DFT results

Formula, Space group, Functional, Real part of the dielectric function at 633 nm, Imaginary permittivity ε″ at 633 nm
hexagonal Pt₃Ag₃Au, No. 176, DFT (r2SCAN), -11, 18